| Compound | Theory | Remark | Band offset VBM(film) − VBM(substrate) [eV] | Band offset CBM(film) − CBM(substrate) [eV] |
|---|---|---|---|---|
| Pn-3m SiC2N4(110) on P-43m Cu3TaSe4(110) | r2SCAN+rVV10 with HSE06 band edges | - | -2.08 | 1.09 |
| Si(111) (Fd-3m) grown on YOF(01-12) (R-3m), coincidence cell 2 | r2SCAN+rVV10 with HSE06 band edges | - | 3.48 | -2.07 |
| RuAs2(101) (Pnnm) grown on Ge(100) (Fd-3m) | r2SCAN+rVV10 with HSE06 band edges | - | -0.695 | -0.368 |
| SrSe(100) (Fm-3m) grown on PbSe(100) (Fm-3m) | r2SCAN+rVV10 with HSE06 band edges | - | -1.15 | 1.48 |
| As2Te3(001) (C2/m) grown on K2SnCl6(110) (Fm-3m) | r2SCAN+rVV10 with HSE06 band edges | - | 3.41 | 0.378 |
| P63mc BeO(11-20) on P-31m CdAs2O6(10-11) | r2SCAN+rVV10 with HSE06 band edges | - | 0.141 | 5.51 |
| ZnAl2Se4(100) (I-4) grown on Si(100) (Fd-3m) | r2SCAN+rVV10 with HSE06 band edges | - | -0.961 | 1.15 |
| FeSi(110) (P213) grown on Bi2S3(100) (Pnma) | r2SCAN+rVV10 with HSE06 band edges | - | 0.677 | 0.507 |
| P21/m V2O5(001) on Fm-3m SrF2(111) | r2SCAN+rVV10 with HSE06 band edges | - | -0.626 | -6.86 |
| CuGaTe2(110) (I-42d) grown on InP(110) (F-43m) | r2SCAN+rVV10 with HSE06 band edges | - | 0.665 | 0.482 |
| Pnma NdScO3(100) on Fd-3m Si(100), fit 2 | r2SCAN+rVV10 with HSE06 band edges | 4f levels left out | -3.49 | 1.51 |
| Bi2O2Se(112) (I4/mmm) grown on K3As(0001) (P63/mmc), coincidence cell 2 | r2SCAN+rVV10 with HSE06 band edges | - | -0.714 | -0.494 |
| BaTiO3(11-20) (R3m) grown on CdS(110) (F-43m) | r2SCAN+rVV10 with HSE06 band edges | - | -1.11 | 0.443 |
| P212121 BaGeO3(001) on F-43m CdSe(110) | r2SCAN+rVV10 with HSE06 band edges | - | -1.71 | 2.41 |
| NaInSe2(10-14) (R-3m) grown on CaF2(110) (Fm-3m) | r2SCAN+rVV10 with HSE06 band edges | - | 4.42 | -3.29 |
| MoO3(100) (Pnma) grown on SrF2(111) (Fm-3m) | r2SCAN+rVV10 with HSE06 band edges | - | -0.0941 | -5.96 |
| PdSe(001) (P42/mbc) grown on CaHI(001) (P4/nmm) | r2SCAN+rVV10 with HSE06 band edges | - | 1.55 | -1.46 |
| CaF2(110) (Fm-3m) grown on MnF2(100) (P42/mnm), coincidence cell 2 | r2SCAN+rVV10 with HSE06 band edges | - | -3.29 | 1.38 |
| SrHBr(001) (P4/nmm) grown on GaN(110) (F-43m) | r2SCAN+rVV10 with HSE06 band edges | - | -0.817 | 0.956 |
| WSe2(0001) (P63/mmc) grown on BN(110) (F-43m) | r2SCAN+rVV10 with HSE06 band edges | - | 2.99 | -1.38 |
| ZrS2(0001) (P-3m1) grown on Rb2S(110) (Fm-3m), coincidence cell 3 | r2SCAN+rVV10 with HSE06 band edges | - | -0.763 | -2.05 |
| Fm-3m PbS(100) on Fm-3m SrS(100), fit 2 | r2SCAN+rVV10 with HSE06 band edges | - | 1.26 | -1.71 |
| Nd2O2Se(01-11) (P-3m1) grown on CuGaS2(101) (I-42d) | r2SCAN+rVV10 with HSE06 band edges | 4f levels left out | 0.181 | 0.980 |
| Ba2SnO4(001) (I4/mmm) grown on NbFeSb(110) (F-43m), coincidence cell 2 | r2SCAN+rVV10 with HSE06 band edges | - | -3.62 | -0.454 |
| GeO2(110) (P42/mnm) grown on Ga2O3(100) (C2/m) | r2SCAN+rVV10 with HSE06 band edges | - | -2.18 | -2.60 |
| Pm-3m SrTiO3(100) on P-4m2 Si3Ge(110) [diamond structure (100)], fit 2 | r2SCAN+rVV10 with HSE06 band edges | - | -2.74 | -0.234 |
| BaAgSb(10-10) (P63/mmc) grown on AgInO2(01-12) (R-3m) | r2SCAN+rVV10 with HSE06 band edges | - | 2.25 | 0.984 |
| Cs2PbCl6(111) (Fm-3m) grown on Si(111) (Fd-3m) | r2SCAN+rVV10 with HSE06 band edges | - | -2.31 | -1.00 |
| Cu2O(110) (Pn-3m) grown on BiSe2(100) (C2/m) | r2SCAN+rVV10 with HSE06 band edges | - | 0.223 | 1.23 |
| Ca2AsI(10-11) (R-3m) grown on CuGaSe2(110) (I-42d) | r2SCAN+rVV10 with HSE06 band edges | - | 0.548 | 1.29 |
| LiCl(100) (Fm-3m) grown on KMnF3(100) (Pm-3m) | r2SCAN+rVV10 with HSE06 band edges | - | -1.79 | 1.03 |
| Ia-3 In2O3(110) on P-3m1 SrMg2As2(10-11) | r2SCAN+rVV10 with HSE06 band edges | - | -2.59 | -1.85 |